Simulation summary

Calculations on a vacuum-separated HfO2 (100) slab containing 6 cation planes and constructed from the cubic structure (space group Fm-3m) (unpassivated, symmetry enforced) with one-shot HSE06 on r²SCAN+rVV10 orbitals and geometries (remark: this method missed its lab check; keeps its phase only while its symmetry is held; the k-mesh can miss a band edge) yield an ionization energy from the bulk VBM averaged over both surfaces of 8.82 eV.
Calculations on a free-standing (010) slab of antipolar orthorhombic (Pbca) ZrO2 with 6 cation layers (10.1 × 5.3 × 5.1 Å cell setting, -1.5% equibiaxial strain, adsorbate-free) with one-shot HSE06 on r²SCAN+rVV10 orbitals and geometries (remark: this method missed its lab check; the k-mesh can miss a band edge) yield an ionization energy from the bulk VBM averaged over both surfaces of 8.99 eV.
With r²SCAN+rVV10, we obtain for an unsupported (112) nanosheet comprising 7 cationic layers of t-Hf0.5Zr0.5O2 (P42/nmc) (indices in the a, b, c = 3.6, 3.6, 5.2 Å setting, Hf/Zr alternating plane by plane, adsorbate-free) (remark: not checked against measurements; the film left that phase as it relaxed, and what it became depends on the search; the k-mesh can miss a band edge) a mean IE of the two faces of 6.51 eV, an electron affinity χ (two-surface average) of 2.54 eV and a calculated Eg (counting any surface states) of 4.0 eV.